| Crystal | Method | Result |
|---|---|---|
| Li2O (111)/4H SiC (11-20) interface | r2SCAN+rVV10 | work of separation 1.66 J/m²; shortest distance across 1.66 Å; interface dipole -2.75 eV |
| Nb(110) on LiTaO3(10−10) (lithium niobate structure) | r2SCAN+rVV10 with HSE06 band edges | electron barrier 0.829 eV |